Calculated properties

compound  symmetry  system  functional  remark  result
barium metatitanate (BaTiO3)  P4mm  (101) slab, tetragonal perovskite structure, 17.2 Å slab, relaxed in the 1×1 cell, cut between atomic planes 0.05 Å apart, with O outermost on both sides, on one of the slab's two faces, for the O atom 1.15 Å below the outermost atom  r2SCAN meta-GGA  in r2SCAN the structure is unstable, or nearly so, even before it's strained; may depend on the slab's thickness  z − z_bulk (z along the outward surface normal) -0.07 Å; lateral atomic relaxation from the bulk-truncated position 0.06 Å; Bader charge -1.33 e; minimum O-Ti distance 2.026 Å
ZnTe  F-43m  (111) surface, 21.2 Å slab, relaxed in the 1×1 cell, cut between atomic planes 2.65 Å apart, with Zn outermost on one side and Te on the other, on the side cut with Te outermost, for the outermost Te atom  r2SCAN meta-GGA  may depend on the slab's thickness  z − z_bulk (z along the outward surface normal) 0.11 Å; lateral atomic relaxation from the bulk-truncated position 0.02 Å; Bader charge -0.47 e; minimum Te-Zn distance 2.65 Å
titanium(III) nitride (TiN)  Fm-3m  close-packed step with a square microfacet (A-step) on the Ti termination of the (111) surface, unreconstructed, one layer high, from the vicinal (335) surface with terraces 9.5 Å wide, lowest-energy edge termination in PBEsol at midway chemical potentials, whose least coordinated atom is N with 3 neighbours, with 1.3 more N atoms per period than the crystal and its terraces would have, for the N atom with 5 neighbours within 2.53 Å  GGA-PBEsol  -  displacement u_⊥ from the bulk lattice site (normal to the vicinal plane, positive outwards) 0.04 Å; average relative bond-length change Δd/d_bulk -2.0 %
wolfram (W)  Im-3m  kink in the [-111]-oriented step on the (211) surface, unreconstructed, from the vicinal (15 5 8) surface with kinks 8.2 Å apart and terraces 10.7 Å wide, for the W atom with 7 neighbours within 3.28 Å  GGA-PBEsol  -  displacement u_⊥ from the bulk lattice site (normal to the vicinal plane, positive outwards) -0.22 Å; average relative bond-length change Δd/d_bulk -3.6 %; centroid of the occupied d-projected DOS with respect to E_F -2.19 eV
trinickel silicide (Ni3Si)  Pm-3m  (111) slab, L12 structure, 16.0 Å slab, relaxed in the 1×1 cell, cut between atomic planes 2.00 Å apart, with Ni and Si outermost on both sides, for the outermost Si atom  r2SCAN meta-GGA  r2SCAN probably overstates the clean faces' magnetism  z − z_bulk (z along the outward surface normal) -0.01 Å; lateral atomic relaxation from the bulk-truncated position 0.00 Å; Bader charge 0.27 e; minimum Si-Ni distance 2.449 Å; magnetic moment on the atom 0.01 Bohr magnetons
cobalt metal (Co)  P63/mmc  step edge parallel to [0001] between (10-10) terraces, unreconstructed, terrace ending in a close pair of planes, one layer high, from the vicinal (6-1-50) surface with terraces 13.5 Å wide, lowest-energy edge termination in PBEsol, whose least coordinated atom is Co with 7 neighbours, mean over the Co atoms with 11 neighbours within 2.92 Å  GGA-PBEsol  -  displacement u_⊥ from the bulk lattice site (normal to the vicinal plane, positive outwards) 0.04 Å; average relative bond-length change Δd/d_bulk -0.3 %; centroid of the occupied d-projected DOS with respect to E_F -2.20 eV; magnetic moment on the atom 1.59 Bohr magnetons
elemental phosphorus (P)  Cmce  (001) slab, black-phosphorus-type structure, axes a < c < b, 17.9 Å slab, relaxed in the 1×1 cell, cut between atomic planes 0.76 Å apart, for the P atom 1.34 Å below the outermost atom  r²SCAN+rVV10  -  z − z_bulk (z along the outward surface normal) -0.17 Å; lateral atomic relaxation from the bulk-truncated position 0.43 Å; Bader charge -0.10 e; minimum P-P distance 2.136 Å
dititanium nitride (Ti2N)  P42/mnm  (100) slab, anti-rutile-type structure, 19.7 Å slab, relaxed in the 1×1 cell, cut between atomic planes 0.46 Å apart, with Ti outermost on both sides, for the outermost Ti atom  r2SCAN meta-GGA  r2SCAN probably overstates the clean faces' magnetism  z − z_bulk (z along the outward surface normal) -0.20 Å; lateral atomic relaxation from the bulk-truncated position 0.12 Å; Bader charge 0.76 e; minimum Ti-N distance 1.988 Å; magnetic moment on the atom 0.66 Bohr magnetons
SnCu3  Pmmn  (010) slab, D0a structure, axes b < c < a, 17.1 Å slab, relaxed in the 1×1 cell, cut between atomic planes 2.14 Å apart, with Cu and Sn outermost on both sides, for the Cu atom 0.33 Å below the outermost atom  r2SCAN meta-GGA  -  z − z_bulk (z along the outward surface normal) -0.06 Å; lateral atomic relaxation from the bulk-truncated position 0.03 Å; Bader charge -0.06 e; minimum Cu-Cu distance 2.559 Å
Al  Fm-3m  kink in the A step (close-packed, with a square microfacet) on the (111) surface, unreconstructed, from the vicinal (15 13 23) surface with kinks 12.8 Å apart and terraces 9.3 Å wide, for the Al atom with 8 neighbours within 3.41 Å  GGA-PBEsol  -  displacement u_⊥ from the bulk lattice site (normal to the vicinal plane, positive outwards) -0.01 Å; average relative bond-length change Δd/d_bulk -0.2 %
hafnium(IV) carbide (HfC)  Fm-3m  (110) slab, 16.4 Å slab, relaxed in the 1×1 cell, cut between atomic planes 1.64 Å apart, with Hf and C outermost on both sides, for the Hf atom 0.09 Å below the outermost atom  r2SCAN meta-GGA  -  z − z_bulk (z along the outward surface normal) -0.14 Å; lateral atomic relaxation from the bulk-truncated position 0.00 Å; Bader charge 1.84 e; minimum Hf-C distance 2.17 Å
tantalum disilicide (TaSi2)  P6222  (0001) slab, C40 structure, 19.7 Å slab, relaxed in the 1×1 cell, cut between atomic planes 2.19 Å apart, with Ta and Si outermost on both sides, for the Ta atom 2.27 Å below the outermost atom  r2SCAN meta-GGA  -  z − z_bulk (z along the outward surface normal) 0.00 Å; lateral atomic relaxation from the bulk-truncated position 0.00 Å; Bader charge 0.96 e; minimum Ta-Si distance 2.597 Å
elemental rhodium (Rh)  Fm-3m  kink in the [1-10]-oriented step on the (110) surface, unreconstructed, from the vicinal (15 17 -3) surface with kinks 8.0 Å apart and terraces 10.1 Å wide, mean over the Rh atoms with 11 neighbours within 3.20 Å  GGA-PBEsol  -  displacement u_⊥ from the bulk lattice site (normal to the vicinal plane, positive outwards) 0.02 Å; average relative bond-length change Δd/d_bulk -0.5 %; centroid of the occupied d-projected DOS with respect to E_F -2.99 eV